Calculations on ZnMn2GeN4 (space group I-42m) with r²SCAN yield a theoretical density of 5.43 g/cm3, a cohesive energy of 4.16 eV/atom and an electronic density of states at the Fermi level N(E_F) of 0.225 per eV per atom.
Calculations on AlCuS4Sn (space group I-4, No. 82) with r²SCAN yield a theoretical density of 3.65 g/cm3, a decomposition energy (negative if stable) of 32 meV atom⁻¹ and a cohesive energy of 3.96 eV/atom. In experiments on AlCuS4Sn (α, cubic), the density is 4.171 g/cm³ (calculated from X-ray cell).
With GGA-PBE, we obtain for Rh3CdB (space group Pm-3m) a theoretical density of 10.13 g/cm3, a decomposition energy (negative if stable) of 13 meV atom⁻¹, a cohesive energy of 5.04 eV/atom and an electronic density of states at the Fermi level N(E_F) of 0.93 per eV per atom.
Calculations on MnO4V (space group Cc, No. 9) with r2SCAN+U yield a theoretical density of 4.47 g/cm3 and a decomposition energy (negative if stable) of 40 meV atom⁻¹.
With PBE+D3, we obtain for antimony trifluoride (SbF3) (space group Cm, No. 8) a theoretical density of 4.47 g/cm3. Measurements on SbF3 (orthorhombic, Ama2) find a density of 4.379 g/cm³ (294 K).
Calculations on KNbO6SrTc (space group F-43m, No. 216) with r2SCAN+rVV10 yield a theoretical density of 5.50 g/cm3 and a cohesive energy of 6.00 eV/atom.
With r2SCAN+rVV10, we obtain for Ag2HgS4Sn (space group I-42m, No. 121) a theoretical density of 5.66 g/cm3 and a cohesive energy of 3.15 eV/atom. As measured, Ag2HgS4Sn (orthorhombic) has a density of 5.774 g/cm³ (calculated from lattice parameters, X-ray).
Calculations on CrO2Sr (space group P4/mmm, No. 123) with r2SCAN+U+rVV10 yield a theoretical density of 5.29 g/cm3 and a decomposition energy (negative if stable) of 28 meV atom⁻¹.
Calculations on BaBiClO2 (space group Cmcm, No. 63) with r2SCAN+rVV10 yield a theoretical density of 6.39 g/cm3, a decomposition energy (negative if stable) of -62 meV atom⁻¹ and a cohesive energy of 4.66 eV/atom.
With r²SCAN, we obtain for NiSc6Te2 (space group P-62m, No. 189) a theoretical density of 4.97 g/cm3, a decomposition energy (negative if stable) of -10 meV atom⁻¹, a cohesive energy of 4.45 eV/atom and an electronic density of states at the Fermi level N(E_F) of 1.08 per eV per atom.
Calculations on Cl4H4NP (space group C2/m, No. 12) with r2SCAN+D4 yield a theoretical density of 1.56 g/cm3 and a decomposition energy (negative if stable) of 26 meV atom⁻¹.
Calculations on β-Ni3Sb with r2SCAN+rVV10 yield a theoretical density of 9.91 g/cm3, a decomposition energy (negative if stable) of 58 meV atom⁻¹, a cohesive energy of 4.46 eV/atom and an electronic density of states at the Fermi level N(E_F) of 0.60 per eV per atom.
With r²SCAN, we obtain for Ra3SiO5 (space group I4/mcm) a theoretical density of 8.01 g/cm3, a decomposition energy (negative if stable) of -3 meV atom⁻¹ and a cohesive energy of 5.61 eV/atom.
With r²SCAN, we obtain for AgAs4CuK (space group F222, No. 22) a theoretical density of 5.16 g/cm3, a decomposition energy (negative if stable) of 66 meV atom⁻¹, a cohesive energy of 2.89 eV/atom and an electronic density of states at the Fermi level N(E_F) of 0.25 per eV per atom.
With r²SCAN, we obtain for defect chalcopyrite CdAl2Se4 (space group I-4) a theoretical density of 4.39 g/cm3, a decomposition energy (negative if stable) of -24 meV atom⁻¹ and a cohesive energy of 3.60 eV/atom. Measurements on CdAl2Se4 (I-4) find a density of 4.54 g/cm³ (defect chalcopyrite).
With r²SCAN, we obtain for Ba2PbUO6 (space group Fm-3m) a theoretical density of 7.53 g/cm3, a decomposition energy (negative if stable) of 115 meV atom⁻¹ and a cohesive energy of 5.77 eV/atom.
Calculations on CaCuGe2O6 (space group C2/c, No. 15) with r²SCAN yield a theoretical density of 4.80 g/cm3, a decomposition energy (negative if stable) of 47 meV atom⁻¹ and a cohesive energy of 5.01 eV/atom.
With r²SCAN, we obtain for hP12-tungsten diboride (space group P63/mmc, No. 194) a theoretical density of 12.45 g/cm3, a decomposition energy (negative if stable) of 6 meV atom⁻¹, a cohesive energy of 7.12 eV/atom and an electronic density of states at the Fermi level N(E_F) of 0.25 per eV per atom. Experiment gives WB2 (hexagonal) a density of 12.75 g/cm³.
With r²SCAN, we obtain for AlCrO2 (space group R-3m, No. 166) a theoretical density of 4.44 g/cm3, a decomposition energy (negative if stable) of 142 meV atom⁻¹, a cohesive energy of 5.62 eV/atom and an electronic density of states at the Fermi level N(E_F) of 0.04 per eV per atom.
Calculations on O4Tl4Zr (space group I-4, No. 82) with r2SCAN+rVV10 yield a theoretical density of 8.30 g/cm3, a decomposition energy (negative if stable) of 170 meV atom⁻¹ and a cohesive energy of 4.53 eV/atom.
With r2SCAN+rVV10, we obtain for NaF2 (space group I4/mmm) a theoretical density of 2.60 g/cm3, a decomposition energy (negative if stable) of 22 meV atom⁻¹ and a cohesive energy of 2.96 eV/atom.
With r²SCAN, we obtain for PaNSe (space group P4/nmm) a theoretical density of 10.11 g/cm3 and a cohesive energy of 6.58 eV/atom.
With GGA-PBE, we obtain for Lu2Pt2Sn (space group P4/mbm, No. 127) a theoretical density of 13.37 g/cm3, a decomposition energy (negative if stable) of 28 meV atom⁻¹, a cohesive energy of 5.61 eV/atom and an electronic density of states at the Fermi level N(E_F) of 0.47 per eV per atom.
With r²SCAN, we obtain for AuNbTa2 (space group P42/mmc, No. 131) a theoretical density of 15.28 g/cm3, a decomposition energy (negative if stable) of 37 meV atom⁻¹, a cohesive energy of 6.53 eV/atom and an electronic density of states at the Fermi level N(E_F) of 1.38 per eV per atom.